Simulation summary

We ran PBEsol0+SOC on Hg₄SSeTe₂ [#121] and found that its mean atomic volume is 30 Å^3/atom.